Computed values

crystal & space group & case & theory & density of states N(E) averaged over approximately E$_{F}$ ± 0.4 eV [states/eV per atom] \\
\hline
Nb2VCN2 & Pm & P substituting for C (site 1 of 2), 1 in 4 & optB88-vdW & 0.465 \\